{"formula": "copper indium gallium selenide (Cu₂InGaSe₄)", "sg": "I4̄2m", "xc": "GGA-PBE", "remark": "doubtful: it includes the strain energy of another functional's geometry", "E_mix (ref. CuInSe₂ and CuGaSe₂, both P4̄m2) [meV per atom]": -1.293}